First-principles data

| formula | symmetry | system | theory | remark | result |
|---|---|---|---|---|---|
| α-aluminum(III) oxide | - | point defect Be(Al), off-site Be, q = -1, direction-averaged, carrier scattering not included | HSE06 (partly with r2SCAN force constants) + T-matrix and Boltzmann transport | the same calculation in r2SCAN missed its lab check on dopants that give free carriers; the defect's scattering is probably a little low | threshold defect concentration (lowering the lattice thermal conductivity at 300 K by 10%) 7.5e+19 cm⁻³ |
| carborundum | F-43m | recoil event initiated on the carbon sublattice, E_recoil = 27.1 eV, single run, T = 0 K, N = 184 atoms, CN = 4 (Si), PKA direction [0.75 0.4 1], 54° off the PKA→Si bond vector, impact parameter b = 1.0 Å to C 2.9 Å ahead | r2SCAN molecular dynamics | - | distance of the struck atom from its site (at 2.16 fs) 0.44 Å; distance of the struck atom from its site (at 3.24 fs) 0.66 Å; distance of the struck atom from its site (at 4.92 fs) 0.97 Å; distance of the struck atom from its site (at 7.31 fs) 1.39 Å; distance of the struck atom from its site (at 10.59 fs) 1.91 Å; distance of the struck atom from its site (at 15.87 fs) 2.61 Å |